A recoiling In atom in InGaAs2 (CuAu-ordered zinc blende structure, bonded to 4 As, 144-atom cell at 0 K, kicked about 3° off [111], 2° from pointing at a bonded neighbour, on a line that passes 0.1 Å from the As atom 2.6 Å ahead, one trajectory after a recoil of 10.9 eV) was studied in HSE06 on r2SCAN geometries (remark: not checked against measurements), where its stored defect energy after relaxation equals 5.66 eV.
A recoiling O atom in InGaZnO4 (layered, Ga/Zn-ordered structure, axes b < a < c, bonded to 1 Ga and 3 In, 182-atom cell at 0 K, kicked about 3° off [010], 43° from pointing at a bonded neighbour, on a line that passes 0.2 Å from the O atom 3.3 Å ahead) was studied in r2SCAN molecular dynamics (remark: not checked against measurements; may depend on the k-points and the cell's size), where its total formation energy of the relaxed defects left by a recoil of 15.7 eV equals 6.01 eV and its total formation energy of the relaxed defects left by a recoil of 17.2 eV equals 6.27 eV.